DFT results

* PdIn2(100) surface [I4/mcm, no. 140], 13.1-Å-thick slab: BLYP theoretical bandgap 0.00 eV
* Na3Ba3AsSb2, (10-10) surface slab, ≈7-Å-thick layer with the outermost Ba substituted by Sr, indices in the ordered crystal's lattice basis: DFT-r2SCAN theoretical bandgap 0.45 eV
* In2Te5 [C2/m], sheet, 4 layers: DFT (LDA) theoretical bandgap 0.70 eV
* CaPdBN(100) surface [P4/nmm, no. 129], 9.3-Å-thick slab: HISS theoretical bandgap 0.34 eV